formula	symmetry	case	theory	remark	result
4H-SiC	P63mc	Sc on Si's site next to interstitial F, 4H polytype, charge +1, Cs symmetry	PBEsol at r2SCAN's lattice	-	bond length F-C (at the defect) 1.452 Å
TiN(111), with a full layer of O in the places of the next N, and H on one O in three	-	F atom (bonded to C; one of 2 alike) of intact adsorbed CF2, coverage 1.08 per nm²	r2SCAN+rVV10	an idealized termination; at best metastable, as a reacted form is lower	bond length F-C 1.37 Å; height above the adsorbate-free surface's top heavy atom 1.8 Å